First-principles data

orthorhombic InAl2As3 (C222), uniaxially strained by +1.6% along [010], zero transverse strain
functional: DFT-PBEsol
E_strained − E_unstrained: 1.773 meV atom⁻¹
uniaxial stress (tension positive): 1.548 GPa

tetragonal Y2Sc2InN5 (I4/mmm), biaxial ε_∥ = +0.5%, (001) plane
functional: SevenNet-l3i5 (machine-learned potential)
E_strained − E_unstrained: 0.668 meV atom⁻¹
⟨σ_∥⟩ (tension positive): 1.596 GPa

trigonal Ti3GeO8 (P3m1), biaxial ε_∥ = -1%, (11-20) plane
functional: MACE-MPA-0 (machine-learned potential)
remark: doubtful: the cells may differ in a second way, such as a distortion that only some of them made, so their differences needn't come from the stated change
E_strained − E_unstrained: -6.729 meV atom⁻¹
⟨σ_∥⟩ (tension positive): 1.026 GPa

monoclinic CdMg3O4 (Cm), +3.6% [010]/[001] shear strain
functional: WC
E_strained − E_unstrained: 1.699 meV atom⁻¹
τ: 1.149 GPa

Ru6Ir (P-3m1), +1.6% biaxial strain in the (10-10) plane
functional: SevenNet-0 (machine-learned potential)
E_strained − E_unstrained: 2.623 meV atom⁻¹
⟨σ_∥⟩ (tension positive): 2.060 GPa

tetragonal Hf2Zr4Ni3Pt3Ge6 (P-4m2), +0.75% [100]/[001] shear strain
functional: PET-OMat-S (machine-learned potential)
E_strained − E_unstrained: 0.229 meV atom⁻¹
τ: 0.537 GPa

Sr3Ru2SnO9 (Cmmm), -0.75% biaxial strain in the (001) plane
functional: MACE-MPA-0 (machine-learned potential)
E_strained − E_unstrained: 1.193 meV atom⁻¹
⟨σ_∥⟩ (tension positive): -1.988 GPa

w-BN (P6_3mc), +2% biaxial (10-10) strain at constant perpendicular cell length
functional: PET-OMat-S (machine-learned potential)
E_strained − E_unstrained: 14.02 meV atom⁻¹
⟨σ_∥⟩ (tension positive): 18.10 GPa

Sr2HfRuO6 (P4/mbm), +2% biaxial strain in the (001) plane, other dimensions held
functional: PET-MAD-S 1.6 (machine-learned potential)
E_strained − E_unstrained: 11.63 meV atom⁻¹
⟨σ_∥⟩ (tension positive): 6.963 GPa

trigonal MnNi4Co5 (P3m1), uniaxial [1-100] strain of +3%
functional: PET-OMat-S (machine-learned potential)
E_strained − E_unstrained: 7.291 meV atom⁻¹
uniaxial stress (tension positive): 7.174 GPa

trigonal Te (P3121), +1% uniaxial strain along [1-100]
functional: r2SCAN+D4
E_strained − E_unstrained: 0.169 meV atom⁻¹
uniaxial stress (tension positive): 0.152 GPa

monoclinic Cu2InAlO4 (C2/m), biaxial ε_∥ = -0.5%, (001) plane
functional: RPBE
E_strained − E_unstrained: 0.495 meV atom⁻¹
⟨σ_∥⟩ (tension positive): -1.277 GPa

trigonal In6PAs4Sb (P3m1), uniaxial [0001] strain of -1.2%
functional: DFT-PBE
E_strained − E_unstrained: 1.195 meV atom⁻¹
uniaxial stress (tension positive): -0.968 GPa

rutile TiO2, biaxial ε_∥ = -1.2%, (100) plane
functional: PET-OMAD-S (machine-learned potential)
E_strained − E_unstrained: 2.817 meV atom⁻¹
⟨σ_∥⟩ (tension positive): -3.901 GPa

corundum-type In2O3 (R-3c), +4.5% shear strain between [1-100] and [0001]
functional: r2SCAN+D3(BJ)
E_strained − E_unstrained: 5.321 meV atom⁻¹
τ: 2.964 GPa

WZ InP, biaxial ε_∥ = +2%, (0001) plane
functional: rSCAN
E_strained − E_unstrained: 9.215 meV atom⁻¹
⟨σ_∥⟩ (tension positive): 2.808 GPa